According to r²SCAN+rVV10, TlHgAc (#194) has an E$_f$ of -0.53 eV atom⁻¹.
According to r2SCAN, ZrAgKTe$_3$ (#11) has an E$_f$ of -0.96 eV atom⁻¹.
At the r2SCAN level, InMnAgTe$_3$ (#8) shows an E$_f$ of -0.44 eV atom⁻¹.
At the r²SCAN+U level, MoFeLaCaO$_6$ (#4) shows an E$_f$ of -2.73 eV atom⁻¹.
According to r2SCAN, Zn$_3$Pt$_6$Sr$_2$ (#167) has an E$_f$ of -0.66 eV atom⁻¹.
At the r²SCAN+U level, Fe$_2$MgCu$_3$O$_8$ (#12) shows an E$_f$ of -1.35 eV atom⁻¹.
According to r2SCAN, Al$_2$Sr$_3$Ge$_2$ (#71) has an E$_f$ of -0.60 eV atom⁻¹.
At the r2SCAN level, α-cristobalite GeO$_2$ shows an E$_f$ of -1.75 eV atom⁻¹. When GeO2 (phase not stated) is measured, the formation enthalpy is -580 kJ/mol (298 K).
According to r²SCAN+rVV10, PdTl$_2$F$_6$ (#225) has an E$_f$ of -1.81 eV atom⁻¹.
At the r²SCAN+rVV10 level, CrO(PO4) (Pnma) shows an E$_f$ of -2.13 eV atom⁻¹.
At the HSE06 level, ZnBa$_3$O$_4$ (#62) shows an E$_f$ of -2.25 eV atom⁻¹.
At the r²SCAN+U level, FeSb$_3$P$_6$O$_{24}$ (#146) shows an E$_f$ of -2.16 eV atom⁻¹.
At the r²SCAN+U+rVV10 level, Fe$_2$CaCl$_8$ (#15) shows an E$_f$ of -1.46 eV atom⁻¹.
At the r2SCAN level, Zr3GeO (Cmcm) shows an E$_f$ of -1.62 eV atom⁻¹.
According to HSE06, orthorhombic perovskite TmLaO$_3$ has an E$_f$ of -3.65 eV atom⁻¹.
According to PBE0, BiAl(BO3)2 (R-3) has an E$_f$ of -2.36 eV atom⁻¹.
According to r2SCAN, Ti3AsN2 (P63/mmc) has an E$_f$ of -1.55 eV atom⁻¹.
According to r2SCAN, Sr$_6$BiAlB$_6$O$_{18}$ (#148) has an E$_f$ of -2.93 eV atom⁻¹.
According to vdW-DF3-opt2, HfTe$_5$ (#63) has an E$_f$ of -0.42 eV atom⁻¹.
According to r2SCAN, HfSiSe (#129) has an E$_f$ of -1.10 eV atom⁻¹.
According to r2SCAN, Ca2Ru3O8 (C2/m) has an E$_f$ of -1.84 eV atom⁻¹.
At the r²SCAN+rVV10 level, Sn$_2$AgAs$_3$ (#9) shows an E$_f$ of -0.03 eV atom⁻¹.
At the r2SCAN level, Na2ZnPtO4 (P2/c) shows an E$_f$ of -1.41 eV atom⁻¹.
At the HSE06 level, B$_4$C (#8) shows an E$_f$ of -0.12 eV atom⁻¹. In experiments on B4C (R-3m), the formation enthalpy is -71.55 kJ/mol (298 K).
According to r2SCAN, Ru$_5$MgSc$_6$ (#71) has an E$_f$ of -0.52 eV atom⁻¹.
At the r2SCAN level, double perovskite IrCaBa$_2$O$_6$ shows an E$_f$ of -2.40 eV atom⁻¹.
At the r2SCAN level, ScSe$_2$ (#12) shows an E$_f$ of -1.58 eV atom⁻¹.
At the r²SCAN+rVV10 level, AuCsSiS$_3$ (#12) shows an E$_f$ of -0.93 eV atom⁻¹.
At the rev-vdW-DF2 level, Pt$_7$Sb (#225) shows an E$_f$ of -0.09 eV atom⁻¹.
At the r2SCAN level, Al$_2$Ti$_4$ON (#164) shows an E$_f$ of -1.44 eV atom⁻¹.
At the r²SCANh level, chalcopyrite ZnSiP$_2$ shows an E$_f$ of -0.42 eV atom⁻¹. Measurements on ZnSiP2 (I-42d) find a formation enthalpy of -123.9 kJ/mol.
According to r2SCAN, Ba3V4O13 (C2/c) has an E$_f$ of -2.96 eV atom⁻¹.